Calculated properties

r2SCAN+rVV10 run on Cs4GeSiS6 [Cm] finished: energy above the convex hull = 1 meV per atom, atomization energy per atom = 3.80 eV/atom, density ρ = 3.47 g/cm^3
r2SCAN+U run on GaPdNiF₆ [C2/c] finished: largest sphere-integrated spin magnetisation = 1.74 Bohr magnetons, energy of the lowest competing magnetic order relative to the lowest altermagnetic order = -70 meV per magnetic atom